| compound | symmetry | case | functional | remark | result | experiment |
|---|---|---|---|---|---|---|
| Hg₃Al₂S₆ | R3 | Sn_Al (site 1 of 2), site fraction 1/6 | r²SCAN | - | substitutional energy 2.61 eV | - |
| Si₂CGe | Pmn2₁ | - | r²SCAN | - | electronic DOS in a window of about ±0.2 eV centered on the Fermi energy 0.165 states/eV per atom | - |
| GeSi₂N₄ | Pm | V_Ge[0] (site 2 of 2), 28-atom supercell | PBE | - | net μ_spin per cell 4 μ_B; maximum spin magnetic moment on a single atom 0.612 μ_B | - |
| TiNi3-type ThPd₃ | P6₃/mmc | - | r²SCAN | - | cell parameter a 5.878 Å; cell length c 9.898 Å | a = 5.856, c = 9.826 Å (D0_24 (TiNi3 type), annealed powder, X-ray powder diffraction) |
| MgPbSeTe | R3m | - | PBE | - | harmonic mean of the directional hole effective masses 0.276 m₀; Voigt–Reuss–Hill shear modulus 23.30 GPa; isotropic Young's modulus in the Voigt–Reuss–Hill (VRH) scheme 59.71 GPa; C11 75.05 GPa; C12 30.09 GPa | - |
| ordered Cd₀.₅Hg₀.₅Te | P3m1 | (112̄0) surface, 9.2-Å-thick slab | r²SCAN | - | EA 3.89 eV | - |
| Hf3ZrSeS7 | - | sheet | rev-vdW-DF2 | doubtful | electron effective mass 0.43 m₀ | - |
| Cs4SnS4 | P-43m | - | PBE | - | cell parameter a 7.124 Å | - |
| HfSiSe | P4/nmm | neutral Si-on-Se antisite, under -1% of biaxial strain in the (001) plane, 24-atom cell, from the pure elements | rSCAN | doubtful: it includes the strain energy of another functional's geometry | energy of formation 2.60 eV | - |
| Au₅Sb | R32 | Pb_Sb, site fraction 1/4 | PET-MAD-S 1.6 (machine-learned potential) | - | substitutional energy -0.21 eV | - |
| karrooite (magnesium dititanate) | - | - | SevenNet-l3i5 (machine-learned potential) | - | ΔHf -3.00 eV/atom | formation enthalpy = -2509.3 kJ/mol (298 K, solution calorimetry) |
| rock-salt RbCl | Fm-3m | (001) surface, 6.7 Å film | r²SCAN | - | surface energy σ 0.13 J/m² | - |
| CaMg₂As₂ | P3̄m1 | V_As[0], 30-atom supercell | r²SCAN | doubtful | computed largest Eg near the Fermi energy 1.374 eV | - |
| ordered Sn₀.₅Si₂.₅C | Cm | (010) surface, 5.4-Å-thick slab | PBE | - | surface energy σ 1.19 J/m² | - |
| TiFeB₂ | Pmn2₁ | (100) surface, 9.1-Å-thick slab | PET-OMat-S (machine-learned potential) | not the ground state | surface energy σ 2.99 J/m² | - |
| ordered W₀.₅Mo₀.₅S₁.₂₅Se₀.₇₅ | P3m1 | V_W[0] (site 1 of 2), 36-atom supercell | PBE | doubtful | net μ_spin per cell 0.000 μ_B | - |
| ZrWMo₂Si₄ | Pmm2 | Sc_W, site fraction 1/4 | r²SCAN | - | cell parameter a 3.195 Å; b-axis lattice constant 7.631 Å; cell length c 5.188 Å; mean dopant–neighbour distance over the 6 closest atoms 2.686 Å; relative change in volume per atom 0.886 % | - |
| Cu2TlSe2 | I4/mmm | (101) surface, 3.7 Å film | PET-OMAD-S (machine-learned potential) | - | surface energy σ 0.37 J/m² | - |
| YGaSe₃ | P3m1 | V_Y[0], 35-atom supercell | HSE06 | - | net μ_spin per cell 1 μ_B; maximum spin magnetic moment on a single atom 0.317 μ_B | - |
| ordered In₀.₃₇₅Ga₀.₆₂₅As | Cm | - | LDA | - | average volume per atom 24.2 Å^3/atom | - |
| CsCl-type BeCo | - | V_Co[0], 32-atom supercell | PBE | - | net μ_spin per cell 6.689 μ_B; maximum spin magnetic moment on a single atom 1.130 μ_B | - |
| Ta₂NbGe₃Si₃ | C2 | - | MACE-MPA-0 (machine-learned potential) | - | lowest zone-center optical phonon frequency (negative if imaginary) 111.3 1/cm | - |
| PtNiGe2 | P21/m | (010) surface, 7.2 Å film | PBEsol | - | mean nearest-neighbour (NN) spacing 2.366 Å; separation of the film's two opposite outermost atomic planes 5.499 Å; min. internuclear distance 2.303 Å | - |
| WSSe | Cm | - | PBE+D3(BJ) | - | cell parameter a 25.59 Å; b-axis lattice constant 3.214 Å; cell length c 5.562 Å | - |
| ordered Sn₀.₅Ge₀.₂₅Si₀.₂₅O₂ | Pmmm | - | PBEsol | - | ΔHf -1.86 eV/atom | - |
| WMoS3Se | Cm | sheet, 1 layer | PBE | doubtful | harmonic mean of the directional hole effective masses 0.497 m₀ | - |
| Zr2TaC3 | P-3m1 | - | r²SCAN | - | average volume per atom 12.4 Å^3/atom | - |
| MoReS₄ | Cm | two-dimensional crystal, number of layers: 1 | LDA | - | electronic DOS in a window of about ±0.2 eV centered on the Fermi energy 0.482 states/eV per atom | - |
| skippenite (Bi2Se2Te) | R-3m | sheet, 2 layers | PBE | - | EA 4.56 eV | - |
| InN (indium(III) nitride) | - | slab cut parallel to the (101̄0) plane, ~12 Å thick, outermost In replaced by Ga | HSE06@PBE | - | EA 5.23 eV | - |
| elemental gallium-I | - | (010) surface, 15.5-Å-thick slab | r2SCAN+D3(BJ) | doubtful: it includes the strain energy of another functional's geometry | surface energy σ 1.35 J/m² | Ga (Cmce): mean surface energy = 0.767 J/m² (283 to 293 K) |
| ordered RbCl₀.₅I₀.₅ | P4/mmm | (110) surface, 11.7-Å-thick slab | HSE06@PBE | - | EA 1.43 eV | - |